First-principles data

Formula; Space group; Theory; N(E) within ~0.2 eV of E_F [states/eV per atom]
hexagonal Ba2CuTe3; P-6, No. 174; PBE; 0.958